Simulation summary

We ran HSE06 on ordered SrGa1.5Al0.5 (No. 8) and found that its atomic volume is 24 Å³/atom.
When rhombohedral KNbO3 (R3m) (+2% biaxial strain in the (0001) plane) is calculated with r2SCANh, the calculated energy gap is 3.7 eV.
When HfZrSnC (No. 164) is calculated with HSE06, the formation energy per atom is -0.9 eV per atom.
We ran PBEsol on PbWF6 (No. 149) and found that its atomic volume is 17 Å³/atom.
When MgCdZnO3 (No. 160) is calculated with HSEsol, the atomic volume is 13 Å³/atom.
We ran r2SCAN on Ga5PAs3Sb (Imm2) and found that its atomic volume is 23 Å³/atom.
When Ag2GeMoN4 (No. 82) is calculated with PBEsol (remark: doubtful: two programs disagree under PBEsol), the formation energy per atom is 0.1 eV per atom.
When Ba2CuO2F (No. 166) is calculated with r2SCAN, the formation energy per atom is -2.6 eV per atom.
When TiSnTe4 (No. 156) (biaxially strained by +1.5% in the (0001) plane) is calculated with r2SCAN+rVV10, the lowest ω_opt(Γ) (< 0 if imaginary) is 17.59 cm-1.
When Mg4Sn3GeSb8 (P1) is calculated with PBEsol, the K_0 is 40 GPa.
When BeMg3Te4 (No. 8) (-1% uniaxial deformation along [010]) is calculated with r2SCAN, the ε_s is 8.
When 2H delafossite YCuO2 (under +1.2% shear between [11-20] and [1-100]) is calculated with r2SCAN, the E_strain is 0.422 meV/atom and the σ_shear is 0.736 GPa.
When NbW3S8 (R-3m) is calculated with PBEsol+DMFT, the maximum long-time d-shell magnetic moment in the paramagnetic phase is 0.096 Bohr magnetons, the largest equal-time local magnetic moment of any d shell is 1.676 Bohr magnetons and the effective mass enhancement is 1.011.
We ran PBEsol on GaAl2N2P (No. 8) (biaxially strained by -1.2% in the (100) plane) (remark: without LO-TO splitting) and found that its ω_max(Γ) is 684 cm-1.
When Ru2CoAl4 (No. 166) is calculated with PBEsol, the formation energy per atom is -0.5 eV per atom.
We ran PBEsol on MoCu (Pmmn) (on the lattice of TaCu) and found that its N(E) within ~0.2 eV of E_F is 0.826 states/eV per atom, its average band velocity magnitude at E_F is 3.285 10⁵ m/s, its Drude ħω_p (rms average over x, y and z) is 4.728 eV and its mean ρ_0 × λ over crystal directions is 9.293 10⁻¹⁶ Ω m².